| formula | case | theory | remark | energy relative to the polar Pca21 film [meV per formula unit] |
|---|---|---|---|---|
| antipolar orthorhombic (Pbca) ZrO2 with Be on 3.12% of the cation sites and compensating vacancies on 1.56% of the O sites | clamped to the polar phase's (111) plane at +2% biaxial strain, in its own lowest orientation, one quasi-random Zr31BeO63 cell | DFT (PBEsol) | not checked against measurements | 14.4 |
| tetragonal (P42/nmc) Hf0.5Zr0.5O2 with Lu on 6.25% of the cation sites and compensating vacancies on 1.56% of the O sites | clamped to the polar phase's (001) plane at +2% biaxial strain, in its own lowest orientation, one quasi-random Hf15Zr15Lu2O63 cell | r²SCAN+rVV10 | this method missed its lab check; the tetragonal cell is distorted, and is tetragonal only on average | -14.4 |
| antipolar Pbca phase of HfO2 with La substituted on 6.25% of the cation sites and 1.56% of the O sites vacant for charge compensation | clamped to the polar phase's (001) plane at 0% biaxial strain, in its own lowest orientation, one quasi-random Hf30La2O63 cell | DFT (PBEsol) | not checked against measurements | -7.8 |
| polar orthorhombic (Pca21) ZrO2 with Sn on 6.25% of the cation sites | clamped to the polar phase's (001) plane at +2% biaxial strain, in its own lowest orientation, one quasi-random Zr30Sn2O64 cell | HSE06 on r²SCAN+rVV10 geometries | not checked against measurements | -13.1 |
| antipolar Pbca phase of HfO2 with Y substituted on 6.25% of the cation sites and 1.56% of the O sites vacant for charge compensation | clamped to the polar phase's (111) plane at -2% biaxial strain, in its own lowest orientation, one quasi-random Hf30Y2O63 cell | DFT (PBEsol) | not checked against measurements | -11.6 |
| monoclinic HfO2, space group P21/c, doped with lutetium (6.25% of cation sites) and containing 1.56% compensating oxygen vacancies | clamped to the polar phase's (001) plane at -2% biaxial strain, in its own lowest orientation, one quasi-random Hf30Lu2O63 cell | HSE06 on r²SCAN+rVV10 geometries | not checked against measurements | -46.6 |
| monoclinic Hf0.5Zr0.5O2, space group P21/c, doped with strontium (3.12% of cation sites) and containing 1.56% compensating oxygen vacancies | clamped to the polar phase's (111) plane at +3% biaxial strain, in its own lowest orientation, one quasi-random Zr16Hf15SrO63 cell | HSE06 on r²SCAN+rVV10 geometries | not checked against measurements | -39.1 |
| antipolar Pbca phase of ZrO2 with Ga substituted on 6.25% of the cation sites and 1.56% of the O sites vacant for charge compensation | clamped to the polar phase's (001) plane at +3% biaxial strain, in its own lowest orientation, one quasi-random Zr30Ga2O63 cell | DFT-LDA | not checked against measurements; the polar phase is strongly distorted | -7.4 |
| oxygen-deficient tetragonal HfO2 (P42/nmc), 3.12% of O sites vacant with no charge compensation | clamped to the polar phase's (111) plane at +2% biaxial strain, in its own lowest orientation, Hf32O62 cell | r2SCAN meta-GGA | the same calculation in r2SCAN+rVV10 missed its lab check; the tetragonal cell is distorted, and is tetragonal only on average | 43.4 |
| antipolar orthorhombic (Pbca) HfO2 with Sc on 6.25% of the cation sites and compensating vacancies on 1.56% of the O sites | clamped to the polar phase's (001) plane at 0% biaxial strain, in its own lowest orientation, one quasi-random Hf30Sc2O63 cell | r2SCAN meta-GGA | not checked against measurements | -10.8 |
| antipolar orthorhombic (Pbca) Hf0.5Zr0.5O2 with Be on 3.12% of the cation sites and compensating vacancies on 1.56% of the O sites | clamped to the polar phase's (001) plane at -2% biaxial strain, in its own lowest orientation, one quasi-random Zr16Hf15BeO63 cell | r²SCAN+rVV10 | not checked against measurements | -38.9 |
| o-Hf0.5Zr0.5O2 (Pca2₁, polar) | clamped to the polar phase's (101) plane at -1% biaxial strain, in its own lowest orientation, one quasi-random Hf16Zr16O64 cell | DFT-LDA | not checked against measurements | 0.0 |